Calculated properties

Compound; Space group; System; Method; Remark; Result
interstitial oxygen in amorphous indium gallium zinc oxide (In:Ga:Zn = 5:1:3); -; charge 0, as a peroxide ion, with O bonded to Zn at 1.97 Å, In at 2.35 Å, and O bonded to In at 2.11 Å, In at 2.16 Å; r2SCAN; a learned potential made the glass; "O-O bond length 1.476 Å; highest harmonic wavenumber of the defect's atoms, with the host held 884 cm-1; mean Bader charge of that O -0.71 e"
amorphous indium zinc oxide with an atomic In:Zn ratio of 5:1; -; O atom (bonded to 3 In at 2.12 to 2.18 Å), defect-free, melt-quenched sample 1; LAK on r2SCAN geometries; "such values missed their lab check; a learned potential made the glass"; quadrupole coupling C_Q of ¹⁷O 5.45 MHz
tetragonal (P42/nmc) phase of HfO2 doped with Nd on 12.5% of cation sites, with 3.12% of the O sites vacant for charge compensation; -; relaxed lattice parameters and positions (zero stress), one Hf28Nd4O62 SQS, no configurational averaging; r2SCAN+rVV10; the tetragonal cell is distorted, and is tetragonal only on average; density 10.071 g/cm³
180° ferroelectric domain wall lying in the (21-30) plane of wurtzite ZnO; -; IDB* inversion domain boundary, kinks every 2½ unit cells, wall step by motion of these kinks, biaxial strain of +1% normal to the c axis; r2SCAN+rVV10; this method missed its lab check; expansion across the wall 7 pm
amorphous phase of In-Ga-Zn-O with 5:1:6 cation stoichiometry; -; "Zn atom (bonded to 4 O; 3.77 Å from the defect) at interstitial H (charge -1; as H on metal; nearest metals Zn at 1.7 Å, Zn at 1.8 Å, Zn at 2.7 Å, Zn at 3.1 Å and Zn at 3.2 Å)"; HSE06 on r2SCAN geometries; "such values missed their lab check; a learned potential made the glass; usually not the lowest form at this charge"; quadrupole coupling C_Q of ⁶⁷Zn 30.6 MHz
gas-phase dissociative ionization e⁻ + GaMe3(NHMe2) → GaMe3⁺ + HNMe2 + 2 e⁻; -; -; PBE0-D3(BJ)//ωB97X-D3(BJ); not checked against measurements; thermochemical threshold energy at 0 K 9.28 eV
Mn in place of one Ir atom 2.2 Å below the stepped Ir(211) surface; -; -; rev-vdW-DF2; its moment differs between functionals, so its structure may too; change in the slab's magnetic moment 2.7 μB
Σ77 (8-23)[11-2] symmetric tilt grain boundary in fcc Cu; -; -; PBEsol; not checked against measurements; work of separation 3.11 J/m²
Mg on the Si site at the (110) twin boundary in MnP-type NiSi; -; one impurity atom per 0.68 nm²; r2SCAN; "not checked against measurements; the fracture surfaces are metastable"; "Rice-Wang change in the work of separation per solute atom (negative if embrittling) (solute at its most stable site on either fracture surface) -0.49 eV; change in the work of separation per area (solute at its most stable site on either fracture surface) -0.12 J/m²; free-surface segregation energy from a substitutional site in bulk NiSi (negative if bound) (solute at its most stable site on either fracture surface) -0.89 eV"
cubic Y2O3; -; interstitial Li (Li_i), ground-state configuration along the migration path; HSE06; not checked against measurements; "lowest principal value of the elastic dipole (positive if it expands the crystal) (charge +1, Fermi level at the valence band top) 2.2 eV; middle principal value of the elastic dipole (positive if it expands the crystal) (charge +1, Fermi level at the valence band top) 3.0 eV; highest principal value of the elastic dipole (positive if it expands the crystal) (charge +1, Fermi level at the valence band top) 5.1 eV"
one Sb atom on free-standing monolayer 1H-MoS2 with O in place of both S atoms of one column; -; at the transition state for passing through; r2SCAN+rVV10; the saddle is unconfirmed; deformation energy of the sheet 7.89 eV
polar o-HfO2 with 6.25% of the cations replaced by Cd and 3.12% of the O sites left vacant as compensation; -; relaxed lattice parameters and positions (zero stress), one Hf30Cd2O62 SQS, no configurational averaging; r2SCAN+rVV10; -; "mean Bader charge of Cd 1.32 e; mean Bader charge of Hf 2.72 e; mean Bader charge of O -1.36 e"
interstitial oxygen in amorphous indium gallium zinc oxide (In:Ga:Zn = 1:1:4); -; charge -2, as an oxide ion, with O bonded to Zn at 1.91 Å, Zn at 1.97 Å, Zn at 2.08 Å, Zn at 2.23 Å; r2SCAN; a learned potential made the glass; "highest harmonic wavenumber of the defect's atoms, with the host held 510 cm-1; Bader charge of that O -1.25 e"
β-Ga2O3; -; vacancy–N defect pair (v_O–N_O), charge 0, spin 1/2, on the O site with 3 Ga at a mean 1.91 Å and the O site with 4 Ga at a mean 2.01 Å, about Cs symmetry, nucleus: Ga with 3 O at 1.85 to 1.88 Å, with the most spin; DD-PBE0 on HSE06 geometries; this charge is never the stable one; "quadrupole coupling eQVzz/h of ⁶⁹Ga 16.1 MHz; net spin on the atom (in its Voronoi cell) 0.494 electrons"
wurtzite Al0.75Sc0.25N with 16.7% Y on the cation sublattice; -; (0001) film, -1% epitaxial strain, one Al28Sc12Y8N48 SQS supercell; r2SCAN+rVV10; -; "volume per cation site 24.43 Å³; c/a ratio 1.544; mean internal parameter u 0.3940; mean in-plane stress (positive if tensile) -2.5 GPa"
Al7ScN8; Cm, monoclinic; Mo substitutional on Sc (Mo_Sc), atomically ordered alloy; HSE06; -; "distance from the Mo atom to its nearest neighbour, N (charge +3) 1.85 Å; displacement of the Mo atom from the lattice site (charge +3) 0.02 Å; distance from the Mo atom to its nearest neighbour, N (charge +2) 1.88 Å; displacement of the Mo atom from the lattice site (charge +2) 0.04 Å; distance from the Mo atom to its nearest neighbour, N (charge +1) 1.95 Å; displacement of the Mo atom from the lattice site (charge +1) 0.09 Å"
RhSi; Pnma, orthorhombic; Ti substitutional on Rh (Ti_Rh); RPBE + defect scattering theory; "not checked against measurements; only the initial slope, as a whole at.% may add far less"; residual resistivity in the dilute limit (averaged over directions) 263 μΩ cm per at.%
phosphorus–oxygen bond rupture in a cluster model of P2O5–SiO2 glass, PO(OH)2-OSi(OH)3, through acid hydrolysis with the H3O⁺ ion in aqueous media; -; with 3 extra explicit water molecules and 1 M etchant, via an associative route; r2SCAN-D4/SMD//B3LYP-D4; "this method missed its lab check; probably too high, as the hydronium must stay beside the bond"; "Gibbs energy barrier at 25 °C (largest rise from the reactants or any minimum reached first) 111.5 kJ/mol; log10 of the Eyring rate per bond in s⁻¹ (25 °C, 1 mol/L of etchant) -6.7"
TiN; Fm-3m, cubic; step running along the [010] direction on the (100) facet, stepped (301) face without reconstruction, monolayer steps, 6.3 Å terrace width, 4-coordinate N atom counting bonds up to 2.53 Å; PBEsol; -; "outward displacement from the bulk site (normal to the vicinal surface) 0.03 Å; mean change in its bond lengths from the bulk -0.5 %"
Al2O3 in the amorphous state; -; reaction Al-O + NH3 → Al-NH2 + H-O of one molecule with one Al-O bond, breaking one 1.88 Å bond, chosen for its low saddle-point energy, between an attacked Al with 5 O ligands and a leaving O linking 3 Al at 94° and 131° to the bond; r2SCAN+rVV10; "this method missed its lab check on reaction energies; a learned potential made the glass; other bonds change too; the search is unsure in glasses with a metal; the attacked bond doesn't fully break"; "free energy of reaction (each gas at 1 bar, 25 °C) 0.71 eV; free energy of reaction (each gas at 1 bar, 400 °C) 1.35 eV; free energy of reaction (each gas at 1 bar, 900 °C) 2.17 eV"
amorphous phase of In-Ga-Zn-O with 2:3:1 cation stoichiometry; -; In atom (bonded to 5 O at 2.01 to 2.32 Å), defect-free, melt-quenched sample 1; r2SCAN; "such values missed their lab check, which had only other elements; a learned potential made the glass"; "quadrupole coupling C_Q of ¹¹⁵In -226 MHz; field-gradient asymmetry η 0.62"
OH-covered bixbyite In2O3(111), bridging OH site density 3.4 per nm²; -; "reaction O-Sn(NMe2)3* + H2O → O-Sn(NMe2)2(OH)* + HNMe2 (co-reactant's ligand exchange; following O-H* + Sn(NMe2)4 → O-Sn(NMe2)3* + HNMe2; the grafted Sn is bonded to one O of the surface), lateral cell area of 1.78 nm²"; RPBE//r2SCAN+rVV10; not checked against measurements; "adsorption energy before reaction (negative if bound) -0.31 eV; reaction energy (from the separated reactants to the separated products) -0.82 eV; reaction energy (from the separated reactants to the adsorbed products, before desorption) -0.88 eV; desorption energy of the gaseous product 0.06 eV"
free-standing (101) slab of tetragonal (P42/nmc) ZrO2 with 5 cation layers; -; indexed to lattice parameters 3.6, 3.6 and 5.2 Å, both faces N-substituted, each with 1 × (2 N for 3 O) per 45 Å² cell; r2SCAN+rVV10; "not checked against measurements; it may have no barrier to the lower form; only metastable"; "surface energy (mean of both faces, relative to the crystal and free NH3 and H2O at 0 K) 3.21 J/m²; energy relative to the bulk monoclinic (P21/c) phase and free NH3 and H2O at 0 K 972.8 meV per cation; energy change from the bare film (per 3 O replaced by 2 N, taking up NH3 and giving off H2O, negative if favorable) 4.973 eV; energy above the lowest structure found for this film 2 meV per cation; magnitude of the difference between its faces' vacuum levels 0.35 eV; change in ionisation energy from the bare film (from the bulk band edge, mean of both faces) -0.47 eV"
bare (-111) surface of monoclinic HfO2; -; ligand transfer O* + BF3 → O-BF2* + F*, which hands F to a top Hf atom (originally bonded to 6 O), A = 1.31 nm² per surface cell; HSE06-D3(BJ)//r2SCAN+rVV10; "not checked against measurements; the ligand ends on another atom"; reaction energy (from the separated reactants to the product, at the best site found) -2.18 eV